Simulation summary

crystal & case & method & remark & C_Q(¹⁷O) [MHz] \\
\hline
InGaZnO4 in a low-density amorphous state at 5.24 g/cm³ & O atom (bonded to 2 Ga and 1 Zn; 3.86 Å from the defect) at an O vacancy (charge 0; the missing O was bonded to 2 Ga and 1 Zn; nearest metals Ga at 1.3 Å, Ga at 1.5 Å, Zn at 3.1 Å, Ga at 3.9 Å and In at 3.9 Å) & HSE06 on r2SCAN geometries & such values missed their lab check; a learned potential made the glass & 5.57 \\
amorphous Ga-Zn oxide (Ga:Zn = 1:1) & O atom (bonded to 3 Ga; 2.81 Å from the defect) at an O vacancy (charge 0; the missing O was bonded to 2 Ga and 1 Zn; nearest metals Ga at 1.7 Å, Zn at 1.9 Å, Ga at 2.9 Å, Ga at 3.0 Å and Ga at 3.6 Å) & HSE06 on r2SCAN geometries & such values missed their lab check; a learned potential made the glass; includes a lasting rearrangement of the glass & 5.80 \\
Ga-Zn-O in the amorphous phase (Ga:Zn at. ratio 5:1) & O atom (bonded to 3 Ga at 1.83 to 1.88 Å), melt-quench model no. 5, without defects & r2SCAN with semicore states & such values missed their lab check; a learned potential made the glass & 5.93 \\
amorphous indium gallium zinc oxide with an atomic ratio of In:Ga:Zn = 5:1:3 & O atom (bonded to 2 In and 1 Zn at 1.96 to 2.14 Å), melt-quench model no. 6, without defects & LAK on r2SCAN geometries & such values missed their lab check; a learned potential made the glass & 3.65 \\
Ga-Zn-O in the amorphous phase (Ga:Zn at. ratio 2:1) & O atom (bonded to 3 Ga and 1 Zn; 2.61 Å from the defect) at an O vacancy holding one H (charge -1; as H on metal; the missing O was bonded to 3 Ga; nearest metals Ga at 1.7 Å, Ga at 1.8 Å, Ga at 2.2 Å, Zn at 2.9 Å and Ga at 3.1 Å) & HSE06 on r2SCAN geometries & such values missed their lab check; a learned potential made the glass; metals trap two of the electrons; the sign means little, as η is near 1 & 2.20 \\
In-Zn-O in the amorphous phase (In:Zn at. ratio 1:5) & O atom (bonded to 1 In and 3 Zn; 3.92 Å from the defect) at an O vacancy (charge 0; the missing O was bonded to 1 In and 3 Zn; nearest metals Zn at 1.7 Å, Zn at 1.9 Å, Zn at 2.0 Å, In at 2.6 Å and Zn at 3.1 Å) & HSE06 on r2SCAN geometries & such values missed their lab check; a learned potential made the glass; it may ionize in a larger cell & -2.38 \\
amorphous In-Ga-Zn oxide (In:Ga:Zn = 3:2:1) & O atom (bonded to 3 In and 1 Ga at 2.02 to 2.35 Å), defect-free, quenched sample 5 & LAK on r2SCAN geometries & such values missed their lab check; a learned potential made the glass; the sign means little, as η is near 1 & -2.92 \\
Ga-Zn-O in the amorphous phase (Ga:Zn at. ratio 1:2) & O atom (bonded to 1 Ga and 3 Zn; 2.92 Å from the defect) at an O vacancy holding one H (charge -1; as H on metal; the missing O was bonded to 2 Ga and 1 Zn; nearest metals Zn at 1.8 Å, Ga at 1.9 Å, Ga at 2.1 Å, Zn at 2.7 Å and Ga at 3.4 Å) & HSE06 on r2SCAN geometries & such values missed their lab check; a learned potential made the glass; metals trap two of the electrons, and in HSE06 such forms are almost never as stable as charge +1 & -1.59 \\